Formula	Space group	System	Theory	Remark	Result
ordered Sc$_2$Se$_{1.5}$Te$_{1.5}$	-	neutral V$_{\mathrm{Se}}$ defect (6-fold site) in a sheet, 20-atom cell, from the pure elements	DFT (PBE)	-	defect formation energy 3.92 eV
In$_3$Ga$_2$Al$_3$PN$_7$	Cm	-	DFT (PBEsol)	-	volume 13.5 Å³/atom
SnGeSb4Se8	Cm	sheet, 1 layer	PBE+D3(BJ)	doubtful: the gap is so narrow that the bands may be crossed or inverted	theoretical band gap 0.08 eV
Lu$_2$AlGaO$_6$	R3	-	HSE06 hybrid DFT	-	theoretical band gap 5.26 eV
ordered Ga$_{0.2}$Al$_{0.8}$Sb(100)	Imm2	4.4 Å film	HSE06 hybrid DFT	-	electron affinity 3.52 eV
PdTaNbS$_6$	Cm	-	rev-vdW-DF2	doubtful: it includes the strain energy of another functional's geometry	energy of formation -1.01 eV/atom
SbVTe$_4$(100)	Pmn2$_1$	5.4 Å film	DFT (PBEsol)	-	work function 4.60 eV
PdAl	P213	-	DFT (PBE)	-	density of states within about 0.2 eV of the Fermi level 0.264 states/eV per atom
ordered W$_{0.25}$Mo$_{0.75}$S$_2$	P$\bar{6}$m2	-	DFT (PBE)	doubtful: it includes the strain energy of another functional's geometry	energy of formation -0.89 eV/atom
PtCu$_2$(010)	Immm	9.2 Å film	r2SCAN meta-GGA	doubtful: it includes the strain energy of another functional's geometry	surface energy 1.84 J/m2
TaNbAl6	P4/mmm	Zr substituting for Nb, 1 in 4	DFT (PBEsol)	-	density of states within about 0.4 eV of the Fermi level 0.196 states/eV per atom
PtSi$_4$	P4/nbm	-	PET-OMat-S (machine-learned potential)	without LO-TO splitting	top optical phonon 350 cm-1
TiSnS$_3$Se	P3m1	Te$_{\mathrm{Se}}$ defect, 1 in 4	PBE+D3(BJ)	-	lattice constant a 3.567 Å; lattice constant c 11.86 Å; mean distance from the doped site to its 3 nearest neighbours 2.801 Å; change in volume per atom 1.895 %
YLaSi2O7	C2	-	r2SCAN meta-GGA	-	volume 13.7 Å³/atom
HfSnS$_4$	P3m1	Sb$_{\mathrm{Sn}}$ defect, 11.1% Sb	PBE+D3(BJ)	-	lattice constant a 3.637 Å; lattice constant c 11.67 Å; mean distance from the doped site to its 6 nearest neighbours 2.613 Å; change in volume per atom 0.101 %
rock-salt KCl	-	neutral K$_{\mathrm{i}}$ defect, 32-atom cell, Cl-rich	DFT (PBE)	doubtful	defect formation energy 6.53 eV